| Compound | System | Theory | Remark | (+1/0) charge transition level above the a-Al2O3 VBM [eV] |
|---|---|---|---|---|
| an O vacancy near the interface of amorphous Al2O3 on amorphous SiO2 | 0.5 Å into the amorphous Al2O3 from interface 2 | r2SCAN | one site in one model; a metastable level in HSE06; includes a wider rearrangement of the stack; the same calculation in HSE06 missed its lab check | 2.12 |